Calculations on an O vacancy (charge +1; the missing O was bonded to 3 In and 1 Ga; nearest metals In at 2.0 Å, In at 2.3 Å, In at 2.5 Å, Ga at 2.7 Å and Zn at 3.5 Å) in InGaZnO4 (amorphous, low density, 4.75 g/cm³) with HSE06 on r2SCAN geometries (remark: not checked against measurements; a learned potential made the glass; this form is never the stable one in HSE06) yield an RMS field spread σB of the whole In, Ga and H EPR hyperfine pattern about its center of gravity of 407.8 mT, a root-mean-square width of the entire electron spin resonance spectrum arising from indium, gallium and hydrogen hyperfine interactions (neglecting the nucleus that broadens it most) of 56.6 mT and a participation ratio P of the spin distribution (~170-atom cell, whole cell = 1) of 0.038.